First-principles data

We ran r2SCAN-D4//ωB97X-D3(BJ) on gaseous TiMeF (name: fluoro(methyl)titanium) (remark: the singlet is spin-contaminated, so the true gap is probably about twice this) and found that its ΔE(triplet → singlet) excluding zero-point energy is 0.39 eV. We ran B2GP-PLYP-D3(BJ)//ωB97X-D3(BJ) on gaseous Bi(SiH3) (name: (silyl)bismuth) (remark: the singlet is spin-contaminated, so the true gap is probably about twice this) and found that its ΔE(triplet → singlet) excluding zero-point energy is 0.30 eV. We ran ωB97M-V//ωB97X-D3(BJ) on gaseous NiOCl⁻ (triplet, anion of: chlorooxonickel) (remark: the singlet is spin-contaminated, so the true gap is probably about twice this) and found that its ΔE(triplet → singlet) excluding zero-point energy is 0.51 eV. We ran r2SCAN-D4//ωB97X-D3(BJ) on gaseous Ti(OiPr)2 (name: diisopropoxotitanium) (remark: the singlet is spin-contaminated, so the true gap is probably about twice this) and found that its ΔE(triplet → singlet) excluding zero-point energy is 0.41 eV. We ran B2GP-PLYP-D3(BJ)//ωB97X-D3(BJ) on gaseous IrF2⁻ (triplet, anion of: iridium difluoride) (remark: the singlet is spin-contaminated, so the true gap is probably about twice this) and found that its ΔE(triplet → singlet) excluding zero-point energy is 0.45 eV. We ran r2SCAN-D4//ωB97X-D3(BJ) on gaseous Zr(NMe2)⁺ (triplet, rearranged, cation of: (dimethylamido)zirconium) (remark: the singlet is spin-contaminated, so the true gap is probably about twice this) and found that its ΔE(triplet → singlet) excluding zero-point energy is 0.22 eV. When gaseous TiCl⁻ (triplet, anion of: titanium monochloride) is calculated with B2GP-PLYP-D3(BJ)//ωB97X-D3(BJ) (remark: the singlet is spin-contaminated, so the true gap is probably about twice this), the ΔE(triplet → singlet) excluding zero-point energy is 0.52 eV. When gaseous FeCp(CO)2⁺ (triplet, cation of: dicarbonyl(cyclopentadienyl)iron) is calculated with r2SCAN-D4//ωB97X-D3(BJ) (remark: the singlet is spin-contaminated, so the true gap may differ much), the ΔE(triplet → singlet) excluding zero-point energy is 0.11 eV.